First-principles data

When Co2InGe [Fm-3m] is calculated with LDA, the magnetic moment is 0.31 μ_B/atom. When Fe₃Co₃Pd₂ [P4mm] is calculated with SCAN+rVV10, the magnetic moment is 1.86 μ_B/atom. We ran HSE06 on BaYb2NiO5 [Immm] (-0.75% uniaxial strain along [001]) (remark: 4f moments left out) and found that its magnetic moment is 0.22 μ_B/atom. When NpGa₆ [P4/mmm] is calculated with HSE06, the magnetic moment is 0.00 μ_B/atom. We ran r²SCAN on Mn4Fe8CoNi [C2] (remark: doubtful: the result may owe much to the strain of another method's geometry) and found that its magnetic moment is 2.53 μ_B/atom. When UHg₂ [P6/mmm] is calculated with LDA, the magnetic moment is 0.99 μ_B/atom. We ran GGA-PBEsol on WCo2Rh [I4/mmm] (at 5 GPa) and found that its magnetic moment is 0.00 μ_B/atom. When MnNi2 [P21/m] (+3% uniaxial strain along [100], other dimensions held) is calculated with r²SCAN (remark: doubtful: the cells may be in different spin or electronic states, so their differences needn't come from the stated change), the magnetic moment is 0.07 μ_B/atom. When Co₁₀NiPtAl₄ [Imm2] (-4.5% uniaxial strain along [100]) is calculated with r²SCAN (remark: doubtful: the cells may be in different spin or electronic states, so their differences needn't come from the stated change), the magnetic moment is 0.92 μ_B/atom. When Mn₂Rh₃As [P3̄m1] is calculated with TM, the magnetic moment is 1.65 μ_B/atom. When MnV₂S₆ [C2/m] is calculated with LDA, the magnetic moment is 0.09 μ_B/atom. When MnRhCoSi [F4̄3m] (-1% biaxial strain in the (001) plane) is calculated with r²SCAN, the magnetic moment is 1.25 μ_B/atom. When ErSeBr [Pmmn] is calculated with PBEsol+D3 (remark: not the ground state), the magnetic moment is 1.00 μ_B/atom. When TaVSSe₃ [P3m1] is calculated with rev-vdW-DF2, the magnetic moment is 0.07 μ_B/atom. When Zr₂TiAg₃ [P4/mmm] is calculated with GGA-PBEsol (remark: doubtful), the magnetic moment is 0.13 μ_B/atom. When Fe₄CoAl₅ [P4/mmm] is calculated with r²SCAN, the magnetic moment is 0.30 μ_B/atom.